Computed values

the gas-phase reaction Pt(NH$_2$)F$_5$ + NH$_3$ → Pt(NH$_2$)$_2$F$_4$ + HF was studied in transition-state theory with Eckart tunneling on ωB97M-V//ωB97X-D3(BJ) (remark: this method missed its lab check on rates; needs a change of spin, so may be far slower; overstated, as the saddle lies below the reactants; a path in another spin may be far faster; strong spin-orbit coupling is left out), where its log10 of the per-collision reaction probability at 100 °C for the triplet pathway in the high-pressure limit equals -2.0, its log10 of the per-collision reaction probability at 200 °C for the triplet pathway in the high-pressure limit equals -2.2, its log10 of the per-collision reaction probability at 300 °C for the triplet pathway in the high-pressure limit equals -2.3 and its log10 of the per-collision reaction probability at 400 °C for the triplet pathway in the high-pressure limit equals -2.4.